DFT results

| formula | case | functional | remark | transition level above valence band of 3C-SiC (0/-1) [eV] | transition level below conduction band of 3C-SiC (0/-1) [eV] | ε(0/-1) − E_VBM, a-SiO2 [eV] | depth of the (0/-1) defect level below the conduction band edge of amorphous SiO2 [eV] |
|---|---|---|---|---|---|---|---|
| Si dangling bond backed by two C and one O near the interface of SiO2 on the (001) face of 3C-SiC | 0.8 Å into the 3C-SiC from interface 2 | hybrid DFT (HSE06) | one site in one model; one charge is only metastable; this method failed its lab check | 2.94 | -0.72 | 5.04 | 2.43 |